Computed values

SiH3SiH2* on C6H6-precovered Si-terminated t-MoSi2(112) (1.8 C6H6 per nm²) (simulation cell of 1.65 nm² in the surface plane) was studied in rev-vdW-DF2, where its nearest-neighbor distance from adsorbate Si to surface Si equals 2.37 angstrom, its maximum Si-H bond length within the adsorbate equals 1.51 angstrom and its Si–Si bond length in the adsorbate equals 2.36 angstrom.